Computed values

## cubic SnInIr (F-43m, No. 216)
DFT-r2SCAN results
V/N: 21.3 Å³/atom

## rhombohedral TaCN3 (R-3c, No. 167)
DFT-HSE06 results
calculated Eg (direct): 1.43 eV
density: 8.14 g/cm³
formation energy with respect to competing phases: 294 meV per atom

## rhombohedral AlInZnO4 (R3m, No. 160)
DFT-r2SCAN results
V/N: 11.2 Å³/atom

## orthorhombic AuCaSCl (Cmme, No. 67)
r²SCAN+rVV10 results
density: 5.75 g/cm³
energy of cohesion: 4.16 eV per atom